Computed values

Within r²SCAN + spin-orbit coupling, NaCaZnScSi4O12 in #5 is found to have a VB spin splitting of 4 meV and a spin-splitting energy ΔE (CB) of 0.00 meV.
Hf2ZrNi4Sb4 in #121 was studied in r²SCAN + spin-orbit coupling, where its VB spin splitting equals 1 meV, its VB spin-splitting coefficient α equals 0.09 eV Å and its spin-splitting energy ΔE (CB) equals 7 meV.
Within r²SCAN + spin-orbit coupling, BaAg2F4 in #88 is found to have a VB spin splitting of 0.00 meV, a VB spin-splitting coefficient α of 0.00 eV Å, a spin-splitting energy ΔE (CB) of 0.00 meV and a conduction-band spin-splitting coefficient α of 0.00 eV Å.
SrPtBr6 in C2/c was studied in r²SCAN + spin-orbit coupling, where its VB spin splitting equals 0.00 meV, its VB spin-splitting coefficient α equals 0.00 eV Å, its spin-splitting energy ΔE (CB) equals 0.00 meV and its conduction-band spin-splitting coefficient α equals 0.00 eV Å.
Within r²SCAN + spin-orbit coupling, CaPtO3 in P6322 is found to have a VB spin splitting of 34 meV, a VB spin-splitting coefficient α of 0.36 eV Å, a spin-splitting energy ΔE (CB) of 31 meV and a conduction-band spin-splitting coefficient α of 0.47 eV Å.
Within r²SCAN + spin-orbit coupling, Na2TiSb2Se6 in C2/m is found to have a VB spin splitting of 0.00 meV, a VB spin-splitting coefficient α of 0.00 eV Å, a spin-splitting energy ΔE (CB) of 0.00 meV and a conduction-band spin-splitting coefficient α of 0.00 eV Å.
C9H15NO7 in P21 was studied in r²SCAN + spin-orbit coupling, where its VB spin splitting equals 0.00 meV and its spin-splitting energy ΔE (CB) equals 0.00 meV.
Li4MgTeO6 in C2 was studied in r²SCAN + spin-orbit coupling, where its VB spin splitting equals 0.00 meV and its spin-splitting energy ΔE (CB) equals 0.00 meV.